DFT results

vdW-DF-cx gives Sb_Sn (site 1 of 2) in AuSn2 (Pbca) (1 in 16) an electronic density of states near the Fermi level (within about 0.4 eV) of 0.385 states/eV per atom.